First-principles data

We ran GGA-PBEsol on ZrTaSi (P4/nmm) and found that its Drude plasma energy (in the basal plane) is 4.740 eV, its Drude plasma energy (along c) is 2.815 eV, its resistivity times mean free path, ρλ (mean over directions) is 15.98 10⁻¹⁶ Ω m², its resistivity times mean free path, ρλ (in the basal plane) is 13.19 10⁻¹⁶ Ω m² and its resistivity times mean free path, ρλ (along c) is 27.64 10⁻¹⁶ Ω m².
When Ba2 Fe1 O6 Sb1 (Fm-3m) is measured, a = 8.09 Å (3C ordered perovskite, high-pressure phase made at 65 kbar and 1000 C). We ran r²SCAN on cubic Ba2 Fe1 O6 Sb1 (No. 225) (remark: not the ground state) and found that its density is 6.825 g/cm³, its mean distance to the nearest neighbour is 2.181 Å, its lattice constant a is 8.111 Å and its mean distance from the Fe site to its 6 nearest neighbours is 2.052 Å.